Simulation summary

Within r²SCAN shifted to the HSE06 gap, NaPa(AsO4)2 (I-4m2) is found to have an onset of direct absorption at 1 per μm of 4.74 eV, a calculated onset above band gap of 0.08 eV, an onset of direct absorption at 10 per μm of 4.80 eV, a direct absorption at 589 nm of 0.00 per μm and an efficiency of an ideal solar cell 0.5 μm thick by direct absorption of 0.0 %.
cesium hexafluorotitanate (Cs$_{2}$TiF$_{6}$) (Fm-3m) was studied in r2SCAN meta-GGA, where its elastic constant (C11) equals 25.4 GPa, its elastic constant (C12) equals 13.4 GPa and its elastic constant (C44) equals 6.6 GPa.
Within r2SCAN meta-GGA, GdYScSbO$_{7}$ (Imma) is found to have an energy of formation of -3.20 eV per atom.
Within r2SCAN meta-GGA, BaPtP$_{2}$ (P2/m) is found to have a volume of 23.4 Å³ per atom.
Within r2SCAN meta-GGA, CsB3H8 (Cmcm) is found to have a r2SCAN gap without the coupling of 6.38 eV.
Within r2SCAN meta-GGA, Sr$_{2}$Ag$_{4}$AuZn$_{3}$ (P-4m2) is found to have a plasma frequency of 5.37 eV, a rms Fermi velocity of 7.51 ×10⁵ m/s, a resistivity times mean free path of 13.7 ×10⁻¹⁶ Ω m², a lowest plasma frequency of 4.63 eV, a highest plasma frequency of 5.70 eV and a resistivity times mean free path along best axis of 12.2 ×10⁻¹⁶ Ω m².
Na3Sr2F7 (I4/mmm) was studied in r2SCAN meta-GGA, where its calculated band gap equals 4.85 eV.
Within r2SCAN meta-GGA, LiLaMg2Ge2 (P-3m1) is found to have a nearest neighbours (Mg–Ge) of 2.71 Å, a nearest neighbours (Li–Mg) of 2.83 Å and a nearest neighbours (La–Ge) of 3.20 Å.
Cs$_{2}$TcBr$_{2}$Cl$_{4}$ (C2/m) was studied in r²SCAN+rVV10, where its hole mass (along c) equals 5.1 m_e, its hole mass (along b) equals 5.1 m_e and its hole mass (along a) equals 23 m_e.
LuAm$_{2}$TaO$_{6}$ (P2$_{1}$/c) was studied in r2SCAN meta-GGA, where its net moment equals 0.00 μB per atom.
Within r²SCAN+rVV10, ordered Zr$_{2}$Te$_{2.5}$Se$_{0.5}$ (C2/m) is found to have a resistivity times mean free path along worst axis of 174 ×10⁻¹⁶ Ω m².
Ba$_{2}$CaPt$_{9}$ (R-3m) was studied in r2SCAN meta-GGA, where its volume equals 19.8 Å³ per atom.
Zr$_{4}$AgZn$_{5}$ (P4/mmm) was studied in r2SCAN meta-GGA, where its permittivity at 633 nm (ε1) equals 2.9 and its permittivity at 633 nm (ε2) equals 22.
Within r2SCAN meta-GGA, the 193Ir Mössbauer effect in Ca$_{3}$IrAl$_{3}$Ge$_{2}$ (P-62m) is found to have an isomer shift against Ir metal (Ir) of 0.64 mm/s.
Sr2NiRh3As4 (P-4m2) was studied in r2SCAN meta-GGA, where its field gradient Vzz (Sr) equals -0.57 ×10²¹ V/m², its field gradient's asymmetry (Sr) equals 0.28, its quadrupole coupling size (Sr) equals 4.20 MHz, its highest NQR line (Sr) equals 0.696 MHz, its field gradient Vzz (Ni) equals -0.25 ×10²¹ V/m² and its field gradient's asymmetry (Ni) equals 0.00.
Within r2SCAN meta-GGA, AcRhTeO6 (P312) is found to have an elastic constant (C11) of 235 GPa, an elastic constant (C12) of 137 GPa, an elastic constant (C13) of 98.2 GPa, an elastic constant (C33) of 176 GPa, an elastic constant (C44) of 58.5 GPa and an elastic constant (C15) of 21.6 GPa.
Within r²SCAN+U+rVV10, NaAgFeBr$_{5}$ (C2/c) is found to have a largest spin moment within a sphere of 3.85 μB.
Zr3Pd2In3 (P-62m) was studied in r2SCAN meta-GGA, where its mean Bader basin volume (Zr) equals 15.4 Å³, its mean Bader basin volume (Pd) equals 22.4 Å³ and its mean Bader basin volume (In) equals 24.3 Å³.
Within r²SCAN+rVV10, Cs3Pb2Cl4F3 (Imm2) is found to have an energy of formation of -2.27 eV per atom.
Mg8CuGa2 (C2/m) was studied in r2SCAN meta-GGA, where its energy of formation equals -0.07 eV per atom.
C$_{16}$H$_{20}$FNO$_{2}$ (P1) was studied in r²SCAN+rVV10, where its electron mass (at 10° from b) equals 5.5 m_e, its electron mass (at 10° from the normal to the bc plane) equals 9.3 m_e and its electron mass (at 3° from the normal to the ab plane) equals 19 m_e.
Within r2SCAN meta-GGA, LiZrPd (P4/nmm) is found to have a colour CIELAB (L*) of 80, a colour CIELAB (a*) of -4, a colour CIELAB (b*) of -5 and a colour CIELAB (C*) of 6.
Within r2SCAN meta-GGA, Sr$_{3}$Sc$_{2}$O$_{6}$ (I4/mmm) is found to have a hole mass (in the ab plane) of 0.90 m_e.
BaCaLa$_{2}$In$_{4}$ (R-3m) was studied in r2SCAN meta-GGA, where its absorption of a small sphere in water (400 to 700 nm) equals 24 μm²/μm³ and its absorption of a small sphere in water (700 to 1350 nm) equals 5.2 μm²/μm³.